DFT results

crystal  symmetry  case  theory  remark  result  lab value
B2 CoFe  -  (110) slab, 15.8 Å film  LDA  -  vacuum work function 5.0 eV  -
GeSe2  I-42d, no. 122  (110) slab, 12.8 Å film  HSE06  -  ionization potential (IP) 6.8 eV  -
rhenium nitride (Re3N)  P-6m2, no. 187  (11-20) slab, 8.4 Å film  PBEsol  -  mean density of states in a window of roughly ±0.2 eV centred on EF 0.659 states/eV per atom  -
pyrite-type SnO2  Pa-3, no. 205  (001) slab, 7.8 Å film  PBEsol  -  ionization potential (IP) 7.3 eV  SnO2 (P42/mnm): ionisation energy = 7.9 eV
In4GaP5  R3m  -  r2SCAN+D3(BJ)-ATM  -  electron effective mass 0.10 mₑ  -
gallium aluminum antimonide (Ga2AlSb3)  P3m1, no. 156  -  PBE  -  atomic volume 30 Å³ per atom  -
Mo2SSe3  P3m1  neutral Mo vacancy (next to 3 S and 3 Se), 24-atom cell  LDA  doubtful  M_tot per cell 0.371 Bohr magnetons; largest on-site spin moment 0.050 Bohr magnetons  -
W2MoS3Se3  Cm, no. 8  ultrathin sheet, 2 layers  PBE  doubtful  ionization potential (IP) 4.9 eV  -
lutetium ruthenium sulfide (LuRuS2)  R-3m, no. 166  (11-20) slab, 7.7 Å film  PBE  -  mean density of states in a window of roughly ±0.2 eV centred on EF 0.690 states/eV per atom  -
tantalum chromium nitride (TaCrN2)  P-6, no. 174  -  PBEsol  -  net spin moment 0.3 μB per atom  -
Ge2N2O  Imm2, no. 44  -  HSE06  -  theoretical direct band gap 4.237 eV  -
V-Mo compound VMo3  Cmmm, no. 65  (010) slab, 8.8 Å film  PBEsol  -  vacuum work function 4.7 eV  -
spinel MgGa2O4  -  -  LDA  -  theoretical largest energy gap near the Fermi level 3.611 eV; theoretical E_LUMO − E_HOMO 3.611 eV  -
Ge7Si5  P3m1, no. 156  boron incorporated on the silicon sublattice (B_Si) (site 2 of 5), 1 in 15  PET-OMat-S (machine-learned potential)  -  energy of substitution 0.8 eV  -
BiSb3Te6  Cm, no. 8  ultrathin sheet, 2 layers  PBE+D3(BJ)  -  cleavage energy Ecl 0.5 J/m2  -
Ni  -  (001) slab, 3.5 Å film  PBE  -  net spin moment 0.7 μB per atom  -
lead calcium tungsten oxide (Pb2CaWO6)  I4/m, no. 87  -  r2SCAN+rVV10  -  electron effective mass 0.84 mₑ  -
HfMoN2  P-6m2  (11-20) surface, 5.9 Å film  revPBE  -  mean density of states in a window of roughly ±0.2 eV centred on EF 0.639 states/eV per atom  -
CoNi2Cu  P4mm  -  PET-OMat-S (machine-learned potential)  -  bulk elastic modulus 184 GPa  -
InAlP2  P-4m2  Pb substituting for In, 1 in 8  r2SCAN+rVV10  -  M_tot per cell 0.926 Bohr magnetons; largest on-site spin moment 0.094 Bohr magnetons  -
zinc-blende GaAs  F-43m  -  PBE+D3(BJ)  -  theoretical largest energy gap near the Fermi level 0.374 eV; theoretical E_LUMO − E_HOMO 0.374 eV  band gap = 1.43 eV (bulk)
Mg-Ag compound MgAg2  Immm, no. 71  -  PET-OMAD-S (machine-learned potential)  -  lowest zone-centre optic mode frequency (negative when imaginary) 110.7 cm⁻¹  -
CuBiOTe  P4/nmm, no. 129  neutral antisite copper on the tellurium sublattice (Cu_Te), 32-atom cell  r²SCAN  -  mean density of states in a window of roughly ±0.4 eV centred on EF 0.176 states/eV per atom  -
ordered Cd0.8Hg0.2S  I-4m2, no. 119  (100) slab, 4.2 Å film  PBE  -  CBM depth below vacuum 4.1 eV  -